First-principles data

LaAuAl3 (space group I4mm), at 3 GPa by DFT (PBEsol) -> volume 19.8 A^3/atom
AsSb$_3$SeTe$_5$ (space group Cm) by PBE+D3(BJ) -> volume 29.1 A^3/atom
tungsten molybdenum selenide WMo$_3$Se$_8$ (space group P$\bar{6}$m2) by rev-vdW-DF2 -> volume 20.5 A^3/atom
zinc selenide Zn$_3$Se$_2$ (space group P4mm) by DFT (PBE) (remark: doubtful: it relaxed to a cell whose proportions differ from the given one's by over 8%) -> volume 32.2 A^3/atom
WSSe (space group P3m1) by PBE+D3(BJ) -> volume 18.6 A^3/atom
TaMoNbWN$_4$ (space group Pmm2) by CHGNet 0.3.0 (machine-learned potential) -> volume 10.6 A^3/atom
Ba3SrO4 (space group Pm-3m), +4.5% uniaxial strain along [001] by optB88-vdW -> volume 21.0 A^3/atom
Zr$_2$InC MAX phase (space group P6$_3$/mmc) by DFT (PBEsol) -> volume 17.9 A^3/atom
Fe-Co-Pd compound Fe$_2$CoPd (space group P4/mmm), (001)-plane biaxial strain: -1.5% by CHGNet 0.3.0 (machine-learned potential) -> volume 12.5 A^3/atom
HAuO2 (space group Pmn21), at 10 GPa by DFT (PBE) -> volume 9.6 A^3/atom
Bi$_2$TeSe (space group P3m1) by PET-OMat-S+D3(BJ) (machine-learned potential) -> volume 31.5 A^3/atom
TaGe (space group P63/mmc) by DFT (PBE) -> volume 22.3 A^3/atom